Simulation summary

Task: estimate the PET-OMat-S (machine-learned potential) result for monoclinic Pd3Ag3Sn2 (space group Pm).
Answer: volume 19.2 Å³/atom

Task: estimate the HSE06@PBE result for orthorhombic YNbO4 (space group Cmmm) (at 3 GPa).
Answer: theoretical band gap 4.32 eV
When YNbO4 (C2/c) at ambient pressure is measured, the optical gap is 4.3 eV (luminescence excitation spectrum).

Q: What does GFN1-xTB (tight binding) give for orthorhombic Ga4NPAs2 (space group Ama2)?
A: The volume is 20.3 Å³/atom.

Q: What does PET-OMat-S (machine-learned potential) give for orthorhombic Pd5PtSn2 (space group Pmm2) (at 2.5 GPa)?
A: The volume is 16.2 Å³/atom.